Formula & Symmetry & Theory & Result \\
\hline
Al6LaMn6 & Imm2, no. 44 & r²SCAN & Al 3p PDOS per atom integrated over occupied states 2.4; occupied Al 3p band center relative to the Fermi level -3.26 eV \\
C14H7NaO8 & P-1, no. 2 & r2SCAN+rVV10 shifted to the HSE06 gap & direct absorption onset at α = 1 μm⁻¹ 2.95 eV; calculated absorption threshold measured from the band-gap energy 0.24 eV; direct absorption onset at α = 10 μm⁻¹ 3.02 eV; coefficient of direct absorption for 589 nm light 0.00 per μm; ideal PCE at 0.5 μm absorber thickness (direct transitions only) 5.6 % \\
Ag5GeO4 & P21/c & r²SCAN & electron effective mass m_e* at 16° from a 0.61 m_0; electron effective mass along b 0.66 m_0; electron effective mass at 16° from the normal to the ab plane 0.76 m_0 \\
AlHfMoTi & P4mm, no. 99 & r²SCAN & DOS at the Fermi level 0.54 per eV per atom \\
Mn7O12 & Im-3, no. 204 & r2SCAN+U & absorption cross section per particle volume (C_abs/V) for a small sphere immersed in water, 400 to 700 nm 8.5 μm²/μm³; absorption cross section per particle volume (C_abs/V) for a small sphere immersed in water, 700 to 1350 nm 5.1 μm²/μm³ \\
MgGaAl4 & Cmmm & r²SCAN & elastic stiffness C44 28.7 GPa; elastic stiffness C55 43.8 GPa; elastic stiffness C66 37.1 GPa \\
Ca2PtSi2 & P4/mbm, no. 127 & r²SCAN & wavelength of the dip in R(λ) 650 nm; dip reflectance 39 % \\
AlTiZnZr & P4mm, no. 99 & r²SCAN & ε_1 at 633 nm -0.72; imaginary part of the relative permittivity at 633 nm 19 \\